With GGA-PBE, we obtain for Nb$_2$CN in P3m1 a density of states within about 0.2 eV of the Fermi energy of 0.675 states/eV per atom.
Calculations on the (11-20) surface of alpha-MoB2 in P6/mmm (7.5 Å film) with r²SCAN+SOC (remark: doubtful: it includes the strain energy of another functional's geometry) yield a surface formation energy of 2.32 J/m^2.
Calculations on the (11-20) surface of InGaAl2N4 in P3m1 (8.1 Å film) with AM05 (remark: doubtful: it includes the strain energy of another functional's geometry) yield a surface formation energy of 1.68 J/m^2.
Calculations on a sheet of Sb2SeTe2 in R3m (2 layers) with DFT-LDA (remark: doubtful) yield an EA of 4.41 eV.
With GGA-PBEsol, we obtain for the (11-20) surface of anti-CdCl2-type Cs2O in R-3m (10.3 Å film) an EA of 1.44 eV. In experiments on Cs2O (R-3m), the electron affinity is 0.6 eV.
With GGA-PBEsol, we obtain for a (001)-oriented surface of galena (lead sulfide) in Fm$\bar{3}$m (15.0 Å thick) a surface formation energy of 0.30 J/m^2.
Calculations on In$_6$P$_3$Sb$_2$As in P31m with PET-OMAD-S+D3(BJ) (machine-learned potential) yield a polycrystalline longitudinal elastic wave velocity v$_l$ of 4.011 km s⁻¹, an isotropic aggregate V$_S$ of 2.036 km s⁻¹ and a Debye temperature from elastic constants of 224.3 K.
With GGA-PBEsol, we obtain for a neutral nitrogen-site vacancy (VN) (site 1 of 4) in Al$_3$InN$_4$ in P3m1 (supercell of 32 atoms) a mean radial displacement of the defect's first coordination shell (positive outward) of 0.000 Å and a maximum host-atom displacement Δr$_{max}$ of 0.068 Å.
With GGA-PBE, we obtain for SnHfS$_4$ (110) in Imma (7.7 Å thick) an EA of 5.21 eV.
Calculations on GeSi$_3$ (001) in P2/m (20.1 Å thick hydrogen-passivated film) with revPBE yield a calculated band gap E$_g$ of 0.64 eV.
With rev-vdW-DF2, we obtain for a two-dimensional (2D) nanosheet of MoWO$_6$ in Pm (1 monolayer) (remark: doubtful) an EA of 7.24 eV.
With r²SCAN, we obtain for Al substituting for Ni (site 2 of 3) in VCo4Ni3Si4 in Pm (1 in 6) (remark: doubtful: it includes the strain energy of another functional's geometry) an energy of substitution of 0.50 eV.